Calculated properties

crystal & symmetry & case & method & mean atomic volume [Å³ per atom] \\
\hline
Zn2SeTe & R3m & -1% uniaxial strain along [0001] & Stillinger-Weber (force field) & 25.5 \\